* β-Ga2O3 [C2/m], Li on Ga's site next to S on O's site: r²SCAN transition level (2+/0) above E_v 1.48 eV, transition level (0/2-) above E_v 1.63 eV
* AgCuHgSiS4 [I-4], vacancy on the silver sublattice: r²SCAN with HSE06 band edges acceptor level (0/1-) above E_v 0.06 eV, acceptor level (0/1-) below E_c 1.40 eV